Crystal	Space group	Case	Theory	Remark	Result
orthorhombic Fe₆Al₃V₂Si	Cmmm, orthorhombic	-	r2SCAN meta-GGA	-	maximum zone-centre phonon frequency ω_max of the modelled cell 429.5 cm⁻¹; enthalpy of mixing ΔH_mix from the P4/mmm end members Fe₂AlSi and Fe₂AlV -54.36 meV atom⁻¹
CsRbNaP	P63mc	-	r2SCAN meta-GGA	-	maximum zone-centre phonon frequency ω_max of the modelled cell 174.3 cm⁻¹; enthalpy of mixing ΔH_mix from the P63/mmc end members Rb₂NaP and Cs₂NaP 7.282 meV atom⁻¹
monoclinic Ag₄Ge₂TeS₅	Cm, monoclinic	-	r2SCAN meta-GGA	-	maximum zone-centre phonon frequency ω_max of the modelled cell 410.8 cm⁻¹; enthalpy of mixing ΔH_mix from the Cmc21 end members Ag₂GeS₃ and Ag₂GeTe₃ 12.59 meV atom⁻¹
triclinic ZrTiS₄	P-1, triclinic	-	GFN1-xTB (tight binding)	-	maximum zone-centre phonon frequency ω_max of the modelled cell 376.3 cm⁻¹; enthalpy of mixing ΔH_mix from the P21/c end members TiS₂ and ZrS₂ -65.01 meV atom⁻¹
alpha-lithium gallate	-	-	r2SCAN meta-GGA	-	maximum zone-centre phonon frequency ω_max of the modelled cell 592.6 cm⁻¹
monoclinic Sr₄ZnCdBi₄	Cm, monoclinic	-	HSE06 hybrid DFT	-	maximum zone-centre phonon frequency ω_max of the modelled cell 147.1 cm⁻¹; enthalpy of mixing ΔH_mix from the Cmc21 end members Sr₂CdBi₂ and Sr₂ZnBi₂ 2.160 meV atom⁻¹
monoclinic ZnAt₂	C2/c, monoclinic	-	PET-MAD-S 1.6+D3(BJ) (machine-learned potential)	-	maximum zone-centre phonon frequency ω_max of the modelled cell 179.3 cm⁻¹
orthorhombic La₂SeSF₂	Imm2, orthorhombic	-	DFT (PBEsol)	-	maximum zone-centre phonon frequency ω_max of the modelled cell 355.7 cm⁻¹; enthalpy of mixing ΔH_mix from the P-6m2 end members LaSF and LaSeF 6.677 meV atom⁻¹
monoclinic yttrium bromide (YBr₃)	C2/m, monoclinic	-	HSE06+D3	-	maximum zone-centre phonon frequency ω_max of the modelled cell 222.0 cm⁻¹
monoclinic La₂C₂N₄ClF	Pm, monoclinic	-	r2SCAN meta-GGA	-	maximum zone-centre phonon frequency ω_max of the modelled cell 2081 cm⁻¹
orthorhombic AlGaN₂	Cmmm, orthorhombic	-	HSE06 hybrid DFT	-	maximum zone-centre phonon frequency ω_max of the modelled cell 798.3 cm⁻¹; enthalpy of mixing ΔH_mix from the P42/mnm end members GaN and AlN 5.971 meV atom⁻¹
orthorhombic CaMgSeS	Amm2, orthorhombic	-	DFT (PBEsol)	-	maximum zone-centre phonon frequency ω_max of the modelled cell 347.9 cm⁻¹
monoclinic Al₂GaPO₇	Cm, monoclinic	-	r2SCAN+D4	-	maximum zone-centre phonon frequency ω_max of the modelled cell 1186 cm⁻¹; enthalpy of mixing ΔH_mix from the R3m end members Al₃PO₇ and Ga₃PO₇ 2.171 meV atom⁻¹
monoclinic Cs₂Pb₂Br₃Cl₃	Cm, monoclinic	-	HSE06 hybrid DFT	-	maximum zone-centre phonon frequency ω_max of the modelled cell 183.7 cm⁻¹; enthalpy of mixing ΔH_mix from the Cmcm end members CsPbBr₃ and CsPbCl₃ 3.024 meV atom⁻¹
trigonal Cd₆Te₅Se	P31m, trigonal	-	HSE06 hybrid DFT	-	maximum zone-centre phonon frequency ω_max of the modelled cell 169.8 cm⁻¹
tetragonal La₂SnPbO₂	P4mm, tetragonal	-	HISS	-	maximum zone-centre phonon frequency ω_max of the modelled cell 529.7 cm⁻¹
tetragonal Gd₃Ag₂Al	P4/mmm, tetragonal	-	SevenNet-0 (machine-learned potential)	-	maximum zone-centre phonon frequency ω_max of the modelled cell 207.2 cm⁻¹
tetragonal CaZnW₂O₈	I-4, tetragonal	-	HISS	-	maximum zone-centre phonon frequency ω_max of the modelled cell 971.3 cm⁻¹
CsVN2	Fd-3m	-	PBEsol+SOC	-	maximum zone-centre phonon frequency ω_max of the modelled cell 1036 cm⁻¹
tetragonal RuGa₃	P4₂/mnm, tetragonal	-	HSE06 hybrid DFT	-	maximum zone-centre phonon frequency ω_max of the modelled cell 315.8 cm⁻¹
WO3	P4/nmm	-3.6% biaxial strain in the (100) plane	HSE06 hybrid DFT	doubtful: the cell's symmetry or starting geometry may have kept it from a lower structure	maximum zone-centre phonon frequency ω_max of the modelled cell 1109 cm⁻¹; strain energy per atom 74.50 meV atom⁻¹; avg. in-plane stress (+ = tension) -1.820 GPa
monoclinic In₂AlGaTe₄	Cm, monoclinic	-	DFT (PBEsol)	-	maximum zone-centre phonon frequency ω_max of the modelled cell 328.8 cm⁻¹; enthalpy of mixing ΔH_mix from the Cm end members InAlTe₂ and InGaTe₂ 0.060 meV atom⁻¹
Ba4TeS3	Pm-3m	-	DFT (PBEsol)	-	maximum zone-centre phonon frequency ω_max of the modelled cell 153.0 cm⁻¹; enthalpy of mixing ΔH_mix from the Fm-3m end members BaTe and BaS 74.66 meV atom⁻¹
monoclinic MgPb₂As₂	C2/m, monoclinic	-	MACE-MPA-0 (machine-learned potential)	-	maximum zone-centre phonon frequency ω_max of the modelled cell 179.2 cm⁻¹